Simulation summary

Task: estimate the DFT (PBEsol) result for an O_N center in HfTiN (P3m1) (1 in 9).
Answer: density of states N(E) averaged over approximately E_F ± 0.4 eV 0.742 states/eV per atom

Task: estimate the r2SCAN+rVV10 result for MnPd6In (P4/mmm).
Answer: density of states N(E) averaged over approximately E_F ± 0.4 eV 0.732 states/eV per atom, spin polarization around the Fermi energy -7.53 % and maximum site-projected spin moment 4.201 μB

Q: What does DFT (PBEsol) give for a V_Ge⁰ center in MgNi9Ge2 (P4/mmm) (48-atom cell)?
A: The density of states N(E) averaged over approximately E_F ± 0.4 eV is 1.015 states/eV per atom, the spin polarization around the Fermi energy is -26.13 %, the total magnetization of the cell is 8.859 μB and the maximum site-projected spin moment is 0.406 μB.

Task: estimate the SOGGA result for YbPdTl (P31m).
Answer: density of states N(E) averaged over approximately E_F ± 0.4 eV 0.425 states/eV per atom